Simulation summary

## perovskite CaTiO₃ with 1 V_Ti + 2 V_O per 8 f.u., lowest arrangement found, stress-free, space group P1, pseudocubic axes a ≤ b ≤ c, single domain at 0 K and fixed strain
r²SCAN+rVV10 with PBEsol's Born charges and ε∞ results
remark: this method missed its lab check; the cell is polar, so this may be a frozen ferroelectric's response; r2SCAN+rVV10 overestimates undoped CaTiO3's permittivity
differential permittivity along c averaged over fields from −1 to +1 MV/cm: 75.9
P_ind (1 MV/cm, c axis, stiffer polarity): 6.45 μC/cm²
volumetric energy density stored at a c-axis bias of 1 MV/cm of the stiffer polarity: 2.92 J/cm³
P_ind (1 MV/cm, c axis, softer polarity): 6.80 μC/cm²
U_stored (E = 1 MV/cm, E ∥ c, softer polarity): 2.99 J/cm³

## amorphous In-Ga-Zn oxide (In:Ga:Zn = 3:1:2), O atom (bonded to 2 In, 1 Ga and 1 Zn; 3.05 Å from the defect) at an O vacancy (charge 0; the missing O was bonded to 1 In, 1 Ga and 2 Zn; nearest metals Ga at 1.7 Å, Zn at 1.8 Å, Zn at 1.9 Å, In at 2.6 Å and Ga at 3.3 Å)
LAK on r²SCAN geometries results
remark: such values missed their lab check; a learned potential made the glass
¹⁷O quadrupole coupling constant (C_Q): 3.32 MHz

## SiIN(C(CH3)(NCH3))(CH3) adsorbed on Ni/Si-terminated NiSi(111)
r²SCAN+rVV10//rev-vdW-DF2 results
remark: the same calculation in rev-vdW-DF2 missed its lab check
ΔE_form against gas-phase CH₄, NH₃, SiH₄, HI and H₂: 1.53 eV

## 3-layer MoSe₂ with AbA CaC AcA stacking, sites lettered from the bottom, anions in capitals
HSE06 on r²SCAN+rVV10 geometries results
remark: not checked against measurements
ΔV (electrostatic potential averaged over atomic sites, layer 2 − layer 1, counted from the bottom): 53.3 mV
ΔV (electrostatic potential averaged over atomic sites, layer 3 − layer 2, counted from the bottom): -7.1 mV

## beta-Si3N4 (space group P63/m), Rh on Si's site, net spin 1 μB at charge 0 and 2 μB at charge -1
r²SCAN + one-dimensional multiphonon theory with HSE06 coupling results
remark: from an extrapolated curve; other routes probably dominate; such values missed their lab check badly, and real capture can be far faster
σ_p(T = 300 K) for direct multiphonon capture of a hole at a defect of charge -1: 5.2e-17 cm²

## HfO₂:Ti (6.25 cat%) in the monoclinic P21/c phase, stress-free, one quasi-random Hf30Ti2O64 cell
LDA results
remark: not checked against measurements
mean optical dielectric constant: 5.13

## aluminum substituted on the zirconium site at the 180° domain wall on (100) in ferroelectric Pca2_1 ZrO₂, with the tetragonal pattern reversed and the polar layers in register, charge -1, defect at (0, 0, 0) of the non-polar parent's cell, one defect per 51 Å² of wall, wall moving with oxygen crossing the cation plane
LDA on r²SCAN+rVV10 geometries results
remark: not checked against measurements; the wall slides freely from some places; uncorrected for its images' field, which can attract the wall
E_a for domain-wall motion past the defect (overall, easy direction): 0.404 eV
overall migration barrier of the domain wall past the defect in the harder direction: 0.566 eV

## C (space group P6₃/mmc), graphitic structure, in shear on (0001) along [2-1-10], other stresses relaxed
rev-vdW-DF2 results
remark: so low a stress is rough, and there may be a later peak
shear component of the Cauchy stress at an imposed shear strain of 1.4%: 0.06 GPa
shear component of the Cauchy stress at an imposed shear strain of 3.5%: 0.14 GPa
shear component of the Cauchy stress at an imposed shear strain of 7%: 0.23 GPa
shear component of the Cauchy stress at an imposed shear strain of 8.8%: 0.25 GPa
shear component of the Cauchy stress at an imposed shear strain of 10.5%: 0.24 GPa
shear component of the Cauchy stress at an imposed shear strain of 14%: 0.17 GPa

## bcc Mg, r2SCAN structure
PBEsol + Boltzmann transport with a constant mean free path results
remark: the same calculation in r2SCAN missed its lab check; the lattice has imaginary phonons at 295 K in one or more functionals
Hall carrier density at 295 K from the absolute value of the average Hall coefficient: 9.92 ×10²² cm⁻³
μ_Hall/ℓ (T = 295 K, MFP ℓ in nm): 0.750 cm²/(V s)

## gas-phase dissociative ionization e⁻ + WO2(OMe) → WO(OMe)⁺ + O + 2 e⁻
B2GP-PLYP-D3(BJ)//ωB97X-D3(BJ) results
remark: not checked against measurements; a ground state's spin is unsure
thermochemical threshold at 0 K: 14.98 eV

## ligand exchange between [WO₂F₂(OH)₂]²⁻ and HF in water (yielding [WO₂F₃(OH)]²⁻ + H₂O)
PBE0-D3(BJ)/SMD//B3LYP-D4 with 12 explicit outer waters results
remark: not checked against measurements, and ωB97M-V/SMD's mean absolute error on binding constants is 1.8 log units; a structure keeps a stray imaginary mode
common logarithm of the reaction equilibrium constant at 25 °C: 3.3

## amorphous HfO₂/amorphous InGa₃Zn₂O₈ heterostructure, In atom (bonded to 4 O at 2.09 to 2.36 Å and 1 In at 2.99 Å; 1.9 Å from the defect's centre; 3.5 Å into the amorphous InGa3Zn2O8 from the interface) at an O vacancy (charge 0; 4.1 Å into the amorphous InGa3Zn2O8 from the interface) in a stack
PBEsol ΔSCF on HSE06 geometries results
remark: atoms' shifts narrowly missed their lab check; one small model of the interface; includes a wider rearrangement of the stack
In 3d core-level shift with respect to the mean binding energy in the interior of a-InGa₃Zn₂O₈ without the defect: -0.41 eV
initial-state In 3d CLS vs. the mean line of the defect-free a-InGa₃Zn₂O₈ interior: 0.11 eV
core-hole screening part of the indium 3d XPS peak shift from the mean position inside the defect-free amorphous InGa₃Zn₂O₈ layer: -0.52 eV

## breaking of the Si-N bond in a cluster model of SiCN, Si(NH₂)₃-NHCH₃, on reaction with H₃PO₄ in the aqueous phase, 3 further explicit waters, etchant at 1 mol/L, associative path
PBE0-D3(BJ)/SMD//B3LYP-D4 results
remark: this method missed its lab check; probably overstates the barrier, as another protonated group would leave first; ωB97M-V's Si-N barriers are far below those from measured etch rates
Gibbs free energy of activation ΔG‡ at 25 °C for the greatest climb from the reactants or any previously reached minimum: 49.8 kJ mol⁻¹
log10 of the reaction rate per bond in 1/s from the Eyring equation at 25 °C with 1 M etchant: 4.1

## intermediate in the aqueous oxidation of the Si-Si bond of Si(OH)3-SiH3 (a cluster model of silicon) by HO2⁻, 1 further explicit water, etchant at 1 mol/L, multistep oxidation; at this point: adduct
ωB97M-V/SMD//B3LYP-D4 results
Si(central)–Si(leaving) Wiberg index: 0.81
q_IAO(central Si): 1.54 e
IAO partial charge of the leaving silicon atom: 0.25 e

## gas-phase dissociation BH2(NEt2) → BH(NEt2) + H
PBE0-D3(BJ)//ωB97X-D3(BJ) results
remark: not checked against measurements
bond strength (BDE, 0 K): 4.33 eV

## clean (110) facet of Mo, Mo(C6H6)2 adsorbed on a full inhibitor layer of bis(dimethylamino)dimethylsilane (bound by SiMe2(NMe2)2 → SiC6H17N2* + ½ H2; 2.0 per nm²), less one molecule per cell,, 1.54 nm² cell
r²SCAN+rVV10 results
remark: its electronic state is in doubt; the inhibitors move aside, over an unknown barrier
shortest adsorbate–surface C–Mo distance (C of the adsorbate, Mo of the surface): 2.22 Å
nearest molecule-to-surface Mo-Mo distance: 2.48 Å
precursor Mo height relative to the top of the undisturbed layer (highest heavy atom): -2.7 Å
Q_Bader(adsorbate): -1.27 e

## wurtzite ZnO alloyed with Li and B at 8.33% and 8.33% of the cation sites, respectively, stress-free, one quasi-random Zn40Li4B4O48 cell
r²SCAN+rVV10 results
calculated density: 5.330 g/cm³
effective polar phonon frequency normal to the c axis: 377 cm⁻¹
effective polar phonon frequency along the c axis: 401 cm⁻¹

## one Na atom on free-standing monolayer 1H-WSe2 with two Se vacancies, one in each face and as close as they can be, where it lands, in a periodic sheet of 79 atoms
HSE06+rVV10 on r²SCAN+rVV10 geometries results
highest occupied molecular orbital (HOMO) energy with respect to the vacuum on the atom's side of the sheet: -4.47 eV
ε_LUMO relative to E_vac on the atom's side: -3.60 eV

## clean Ge(001)-2×1 with +1.5% in-plane biaxial strain, reaction SiHCl3(g) → SiHCl2* + Cl* (dissociative adsorption; the two halves go to facing atoms of two dimer rows) at whichever two nearby dimer atoms give the lowest path (bare Ge and bare Ge), 2.64 nm² cell
r²SCAN+rVV10 results
length of the newly formed Si-Ge bond in the product: 2.37 Å
length of the newly formed Cl-Ge bond in the product: 2.22 Å

## the reaction SiH2N(CH3)2* → SiHN(CH3)2* + H* on Si-terminated C54-TiSi2(111)
harmonic transition-state theory on RPBE//rev-vdW-DF2 results
log₁₀ of the forward rate constant k_f (s⁻¹) at 200 °C: 5.6
log₁₀ of the forward rate constant k_f (s⁻¹) at 300 °C: 6.9
log₁₀ of the forward rate constant k_f (s⁻¹) at 400 °C: 7.8
log10(k_rev/s⁻¹) at 300 °C, per site at unit coverages: 5.5

## interstitial H in amorphous In-Zn oxide (In:Zn = 2:1), charge -1, as a hydroxyl whose O is bonded to In at 2.19 Å, In at 2.29 Å, In at 2.43 Å, with the next O 1.66 Å from H
r2SCAN results
remark: a learned potential made the glass; this method's wavenumbers just missed their lab check
harmonic O-H stretching frequency: 3019 cm⁻¹
d_O-H: 1.000 Å
net atomic charge of H from Bader analysis: 0.61 e

## amorphous In-Ga-O with In:Ga = 1:1, H atom (of a hydroxyl; nearest O at 0.980 and 2.14 Å; its O has In at 2.18 Å (which has 6 O), In at 2.22 Å (6 O), In at 2.38 Å (7 O)) at interstitial H (charge +1; as a hydroxyl; nearest metals In at 2.6 Å, In at 2.7 Å, In at 2.7 Å, In at 3.0 Å and Ga at 3.0 Å)
r2SCAN results
remark: such values missed their lab check, which had only other elements; a learned potential made the glass; includes a lasting rearrangement of the glass
²H QCC (C_Q): 0.254 MHz
asymmetry parameter η of the electric field gradient tensor: 0.00

## wurtzite ZnO, Cu_Zn, charge +1, spin 1, about C1 symmetry, nucleus: O with 1 Cu at 1.89 Å and 3 Zn at 2.03 to 2.04 Å, 1.89 Å from the atom with the most spin, mean of 2 alike
HSE06 results
isotropic hyperfine interaction with the oxygen-17 nucleus: -24.1 MHz
¹⁷O dipolar hyperfine coupling T (A∥ = a_iso + 2T): -20.0 MHz
¹⁷O NQCC: -5.16 MHz
η_Q: 0.11
atomic spin population (Voronoi partitioning): 0.264 electrons
s contribution to the site's PAW-sphere spin magnetisation: 0.007 electrons

## H/Si(100)-(2×1) at one H per dimer atom, reaction [C4H9O3P]H* + Ru(EtCp)2 → [C4H9O3P]Ru(EtCp)* + EtCpH (Ru(EtCp)2 = bis(ethylcyclopentadienyl)ruthenium) at a full inhibitor layer of butylphosphonic acid (bound by BuPO3H2 + H* → PC4H10O3* + H2; 5.1 per nm²), less one molecule per cell,, 1.18 nm² cell, gas at 10 Pa
transition-state theory on r²SCAN+rVV10 results
remark: not checked against measurements; a higher saddle may lie on the way; with estimated vibrations
Arrhenius activation energy of the reaction from the adsorbed state at 250 °C: 4.00 eV
log10 of the forward prefactor in s⁻¹ at 250 °C, with the adsorbed state as the initial state: 11.1
log10 of the first-order rate constant for reaction of the adsorbed species, in s⁻¹, at 250 °C: -27.5
log k_b (base 10, backward reaction, s⁻¹) at 250 °C: -1.4
log10 of the reaction probability per surface collision at 250 °C: -39.4